Computed values

With PET-MAD-S 1.6 (machine-learned potential), we obtain for Sn6Si3C in No. 160 a polycrystalline shear modulus in the Voigt-Reuss-Hill approximation of 25.52 GPa, a Young's modulus (Voigt–Reuss–Hill average) of 66.66 GPa, an elastic stiffness constant C11 of 89.77 GPa, an elastic stiffness constant C12 of 39.46 GPa, an elastic stiffness constant C13 of 35.71 GPa and an elastic stiffness constant C33 of 116.9 GPa.
Calculations on Co2Cu4AgPt in Pmm2 with MACE-MPA-0 (machine-learned potential) yield a polycrystalline shear modulus in the Voigt-Reuss-Hill approximation of 51.48 GPa, a Young's modulus (Voigt–Reuss–Hill average) of 137.4 GPa, a Poisson's ratio (Voigt–Reuss–Hill average) of 0.335, an isotropic aggregate V_P of 4.404 km s⁻¹, a shear sound speed (polycrystalline) of 2.195 km s⁻¹ and a Debye temperature (elastic) of 310.9 K.
With MACE-MPA-0 (machine-learned potential), we obtain for CrPt6Bi in P4/mmm a polycrystalline shear modulus in the Voigt-Reuss-Hill approximation of 38.22 GPa, a Young's modulus (Voigt–Reuss–Hill average) of 107.5 GPa, an elastic stiffness constant C11 of 241.1 GPa, an elastic stiffness constant C12 of 165.9 GPa, an elastic stiffness constant C13 of 165.1 GPa and an elastic stiffness constant C33 of 233.8 GPa.
With MACE-MPA-0 (machine-learned potential), we obtain for VSn3S4Te4 in No. 5 a polycrystalline shear modulus in the Voigt-Reuss-Hill approximation of 11.16 GPa, a Young's modulus (Voigt–Reuss–Hill average) of 28.97 GPa, a Poisson's ratio (Voigt–Reuss–Hill average) of 0.299, an isotropic aggregate V_P of 2.766 km s⁻¹, a shear sound speed (polycrystalline) of 1.482 km s⁻¹ and a Debye temperature (elastic) of 161.3 K.
With PET-OMat-S (machine-learned potential), we obtain for Ti2Ir6B in Fm-3m a polycrystalline shear modulus in the Voigt-Reuss-Hill approximation of 142.5 GPa, a Young's modulus (Voigt–Reuss–Hill average) of 364.5 GPa, an elastic stiffness constant C11 of 463.0 GPa, an elastic stiffness constant C12 of 181.6 GPa, an elastic stiffness constant C44 of 143.7 GPa and a Poisson's ratio (Voigt–Reuss–Hill average) of 0.279.
Calculations on Co4NiCu in No. 174 with PET-OMat-S (machine-learned potential) yield a polycrystalline shear modulus in the Voigt-Reuss-Hill approximation of 83.21 GPa, a Young's modulus (Voigt–Reuss–Hill average) of 217.8 GPa, an elastic stiffness constant C11 of 309.0 GPa, an elastic stiffness constant C12 of 149.2 GPa, an elastic stiffness constant C13 of 108.2 GPa and an elastic stiffness constant C33 of 357.2 GPa.
With PET-OMat-S (machine-learned potential), we obtain for Lu2GeSe in No. 166 a polycrystalline shear modulus in the Voigt-Reuss-Hill approximation of 42.66 GPa, a Young's modulus (Voigt–Reuss–Hill average) of 105.6 GPa, an elastic stiffness constant C11 of 113.7 GPa, an elastic stiffness constant C12 of 38.52 GPa, an elastic stiffness constant C13 of 44.31 GPa and an elastic stiffness constant C33 of 123.0 GPa.
With SevenNet-0 (machine-learned potential), we obtain for V8Ge in No. 139 a polycrystalline shear modulus in the Voigt-Reuss-Hill approximation of 33.35 GPa, a Young's modulus (Voigt–Reuss–Hill average) of 94.43 GPa, an elastic stiffness constant C11 of 274.6 GPa, an elastic stiffness constant C12 of 154.4 GPa, an elastic stiffness constant C13 of 146.3 GPa and an elastic stiffness constant C33 of 244.8 GPa.
Calculations on MgScInAl in No. 47 with PET-OMAD-S (machine-learned potential) yield a polycrystalline shear modulus in the Voigt-Reuss-Hill approximation of 43.02 GPa, a Young's modulus (Voigt–Reuss–Hill average) of 104.7 GPa, a Poisson's ratio (Voigt–Reuss–Hill average) of 0.216, an isotropic aggregate V_P of 5.184 km s⁻¹, a shear sound speed (polycrystalline) of 3.118 km s⁻¹ and a Debye temperature (elastic) of 379.5 K.
With PBEsol, we obtain for CsAlS2 in C2/c (on the lattice of CsAlSe2) a polycrystalline shear modulus in the Voigt-Reuss-Hill approximation of 5.82 GPa, a Young's modulus (Voigt–Reuss–Hill average) of 14.59 GPa, a Poisson's ratio (Voigt–Reuss–Hill average) of 0.254, an isotropic aggregate V_P of 2.509 km s⁻¹ and a shear sound speed (polycrystalline) of 1.441 km s⁻¹.
Calculations on MnCo4Ni in No. 10 with SevenNet-0 (machine-learned potential) yield a polycrystalline shear modulus in the Voigt-Reuss-Hill approximation of 58.96 GPa, a Young's modulus (Voigt–Reuss–Hill average) of 154.3 GPa, a Poisson's ratio (Voigt–Reuss–Hill average) of 0.308, an isotropic aggregate V_P of 4.912 km s⁻¹, a shear sound speed (polycrystalline) of 2.587 km s⁻¹ and a Debye temperature (elastic) of 387.5 K.
Calculations on AlInTe3 in No. 160 with PET-OMat-S+D3(BJ) (machine-learned potential) yield a polycrystalline shear modulus in the Voigt-Reuss-Hill approximation of 12.36 GPa, a Young's modulus (Voigt–Reuss–Hill average) of 32.84 GPa, an elastic stiffness constant C11 of 60.95 GPa, an elastic stiffness constant C12 of 32.01 GPa, an elastic stiffness constant C13 of 17.04 GPa and an elastic stiffness constant C33 of 42.95 GPa.